With DFT-r2SCAN, we obtain for Ba2ThO4 [Pbam, No. 55] a shear modulus of 39 GPa and a Young's modulus of 102 GPa.